DFT results

r2SCAN+SOC predicts that the Ba-Ir-Ga-Sn compound BaIr$_2$GaSn (space group P4/nmm) (remark: doubtful: it includes the strain energy of another functional's geometry) has a formation energy of -0.48 eV/atom. BEEF-vdW predicts that the Zr-Rh-Zn compound Zr$_5$RhZn$_4$ (space group P4/mmm) (remark: doubtful: it includes the strain energy of another functional's geometry) has a formation energy of -0.37 eV/atom. DFT-r2SCAN gives Bi$_3$Sr$_8$SbO$_2$ (space group Amm2) a formation energy of -1.75 eV/atom. r2SCAN+SOC predicts that LaZn3Si (space group I4mm) (remark: doubtful: it includes the strain energy of another functional's geometry) has a formation energy of -0.50 eV/atom. TPSS predicts that CoSb2-type IrN$_2$ (remark: doubtful: it includes the strain energy of another functional's geometry) has a formation energy of 0.49 eV/atom. DFT-PBEsol predicts that the barium lanthanum copper sulfide BaLaCuS$_3$ (space group P2$_1$/m) has a formation energy of -1.74 eV/atom. DFT-HSE06 gives the Ni-Pt-Ag compound NiPt$_3$Ag$_5$ (space group Imm2) (remark: doubtful: it includes the strain energy of another functional's geometry) a formation energy of 0.06 eV/atom. DFT-HSE06 predicts that the Fe-Pd-Cu compound FePd$_2$Cu (space group P4/mmm) (remark: doubtful: it includes the strain energy of another functional's geometry) has a formation energy of -0.31 eV/atom. DFT-HSE06 gives the Ag-In compound AgIn$_5$ (space group P4/mmm) (remark: doubtful: it includes the strain energy of another functional's geometry) a formation energy of 0.01 eV/atom. DFT-r2SCAN predicts that ordered BaSi$_{0.5}$Ge$_{0.5}$Te$_3$ (space group P1) has a formation energy of -0.86 eV/atom. DFT-HSE06 gives In2Bi2S2SeTe3 (space group Imm2) (remark: doubtful: it includes the strain energy of another functional's geometry) a formation energy of -0.10 eV/atom. PET-MAD-S 1.6 (machine-learned potential) gives AlGaMgSe$_2$TeS (space group P1) a formation energy of -0.99 eV/atom. DFT-HSE06 gives the magnesium yttrium rhodium antimonide MgYRh$_4$Sb$_2$ (space group R$\bar{3}$m) (remark: doubtful: it includes the strain energy of another functional's geometry) a formation energy of -0.87 eV/atom. DFT (LDA) predicts that the titanium ruthenium silicide TiRuSi (space group P$\bar{6}$2m) (remark: doubtful: it includes the strain energy of another functional's geometry) has a formation energy of -0.85 eV/atom. DFT-r2SCAN predicts that BaSeAsPO$_8$ (space group Cm) has a formation energy of -1.84 eV/atom. r2SCAN+D4 predicts that ordered Rb$_{0.5}$K$_{0.5}$Ba$_2$BiO$_5$ (space group C2/m) has a formation energy of -2.09 eV/atom. r2SCAN+D3(BJ) gives alpha-UO$_3$ (space group P$\bar{3}$m1) (remark: doubtful: it includes the strain energy of another functional's geometry) a formation energy of -3.17 eV/atom. As measured, UO3 (phase not stated) has a formation enthalpy of -302 kcal/mol (298 K). DFT-r2SCAN gives ordered Mg$_{0.4}$Cd$_{0.4}$Hg$_{0.2}$Se$_{0.2}$Te$_{0.8}$ (space group Cm) a formation energy of -0.72 eV/atom. PET-OMat-S (machine-learned potential) gives Ni$_2$Pt$_2$Ir$_3$RuSi$_8$ (space group Cm) a formation energy of -0.53 eV/atom. SevenNet-0 (machine-learned potential) predicts that the Mg-Pd-In compound Mg$_5$Pd$_4$In$_4$ (space group I4/m) has a formation energy of -0.46 eV/atom. DFT-PBEsol gives the Sr-Ca-Au compound SrCa$_2$Au (space group Pnma) a formation energy of -0.45 eV/atom. DFT-r2SCAN predicts that InGaS2 (space group I4/mcm) has a formation energy of -0.65 eV/atom. r2SCAN+D3(BJ) gives ordered Al$_{0.75}$Ga$_{0.25}$GeSe (space group Pm) a formation energy of -0.54 eV/atom. PET-MAD-S 1.6 (machine-learned potential) gives the scandium platinum germanide Sc$_2$Pt$_5$Ge (space group Pbam) a formation energy of -1.06 eV/atom. PET-MAD-S 1.6 (machine-learned potential) predicts that ordered Sn$_{0.2}$Ge$_{0.8}$Se$_{0.3}$S$_{0.3}$Te$_{0.4}$ (space group Amm2) has a formation energy of -0.12 eV/atom. DFT-PBEsol predicts that Pd5PtAl2 (space group I4/mmm) has a formation energy of -0.65 eV/atom. SOGGA gives ordered Zr$_{0.625}$Ti$_{0.375}$N (space group P4/mmm) (remark: doubtful: it includes the strain energy of another functional's geometry) a formation energy of -1.90 eV/atom. DFT-PBEsol gives the Ni-Cu-Al compound Ni$_6$Cu$_7$Al (space group Amm2) a formation energy of -0.04 eV/atom. rev-vdW-DF2 gives AuAgAsPO$_4$ (space group Pm) a formation energy of -0.92 eV/atom. DFT (LDA) gives Cs4CdHgTe4 (space group I222) (remark: doubtful: it includes the strain energy of another functional's geometry) a formation energy of -0.85 eV/atom. DFT-HSE06 predicts that NbVSb4 (space group Cm) (remark: doubtful: it includes the strain energy of another functional's geometry) has a formation energy of -0.27 eV/atom. DFT-PBEsol predicts that ordered Ta$_{1.5}$Nb$_{1.5}$Pt (space group R32) has a formation energy of -0.43 eV/atom.